Computed values

When the band of the rock of CH3 bonded to Si (the highest in wavenumber of 3 such; 3 modes per cell) at the reacting site after the step SiHMe3 → SiMe3* + H* on pristine Ir(111) (1.0 nm² per periodic cell) is calculated with rev-vdW-DF2 (remark: not checked against measurements; the product may have lower forms), the per-cell infrared absorption intensity for light polarized normal to the surface is 62 km/mol. We ran r2SCAN with HSE06 band edges on a substitutional O impurity at the As site (O_As) in cubic InAl3As4 [No. 215] (ordered alloy, under the most favorable growth conditions for the defect, Δμ_O = -5.2 eV and Δμ_As = -0.78 eV relative to the elemental phases) (remark: not checked against measurements) and found that its formation energy in the +1 charge state with the Fermi level at the valence band maximum is 2.06 eV, its formation energy in the 0 charge state with the Fermi level at the valence band maximum is 3.26 eV, its formation energy in the -1 charge state with the Fermi level at the valence band maximum is 4.14 eV and its formation energy for EF in the middle of the band gap is 3.07 eV. When Zn on Sn's site in rutile SnO2 [P42/mnm] (charge +1, spin 3/2, about Cs symmetry, nucleus: O with 2 Sn at 2.18 to 2.19 Å and 1 Zn at 2.28 Å, 2.88 Å from the atom with the most spin) is calculated with HSE06 hybrid DFT (remark: a lower, rearranged state exists), the atomic p spin population ρp (PAW sphere) is 0.736 electrons. When a substitutional Ge impurity at the Ga site neighboring interstitial N (Ge_Ga–N_i) in wurtzite gallium nitride [No. 186] (charge +1, C1 but nearly Cs symmetry, local vibrational mode: the 3rd highest of 4, mostly of atoms other than the defect's N) is calculated with PBEsol at r2SCAN's lattice (remark: may lie within the host's longitudinal optical band), the harmonic frequency ω is 748 cm⁻¹.